Calculated properties

Formula, Symmetry, Case, Method, Remark, Result
zincite (ZnO), -, "Cu_{Zn}-N_{O} complex, charge 0, spin 1, about C1 symmetry, nucleus: Cu with 1 N at 1.82 Å and 3 O at 1.98 to 2.02 Å, part of the defect and with the most spin", r2SCAN on HSE06 geometries, "transition-metal guests' couplings missed their lab check; much of the isotropic part may be the PAW potential's error; the orbital term is left out, and may be large", Fermi contact contribution to the ⁶³Cu hyperfine coupling -53.7 MHz
ordered Hf0.5Zr0.5O2, #7, "Cu_{Hf} defect, polar orthorhombic phase, Hf and Zr in alternate (001) planes, charge +2, spin 3/2, about C1 symmetry, nucleus: Cu with 4 O at 1.80 to 1.87 Å, part of the defect, 2.78 Å from the atom with the most spin", r2SCAN on HSE06 geometries, "transition-metal guests' couplings missed their lab check; a lower, rearranged state exists", Fermi contact contribution to the ⁶³Cu hyperfine coupling -4.86 MHz; axial hyperfine parameter b of copper-63 (A∥ = a_iso + 2b) 1.74 MHz
α-Al2O3, #167, "Cu_{Al} defect, charge 0, spin 1, about C3 symmetry, nucleus: Cu with 6 O at 1.93 to 2.00 Å, part of the defect and with the most spin", DD-PBE0 on HSE06 geometries, "transition-metal guests' couplings missed their lab check; much of the isotropic part may be the PAW potential's error; the orbital term is left out, and may be large", Fermi contact contribution to the ⁶³Cu hyperfine coupling -317 MHz
α-quartz SiO2, -, "Al_{Si}-Cu_{i} complex, charge -1, spin 1/2, about C2 symmetry, nucleus: Cu with 2 O at 2.07 Å and 1 Si at 2.30 Å, part of the defect and with the most spin", PBEsol on HSE06 geometries, "transition-metal guests' couplings missed their lab check; this charge is never the stable one; much of the isotropic part may be the PAW potential's error; the orbital term is left out, and may be large", Fermi contact contribution to the ⁶³Cu hyperfine coupling 3308 MHz
anatase (TiO2), -, "Cu_{Ti} defect, charge -2, spin 1/2, about C2v symmetry, nucleus: Cu with 6 O at 1.95 to 2.32 Å, part of the defect and with the most spin", HSE, "transition-metal guests' couplings missed their lab check; much of the isotropic part may be the PAW potential's error; the orbital term is left out, and may be large", Fermi contact contribution to the ⁶³Cu hyperfine coupling -255 MHz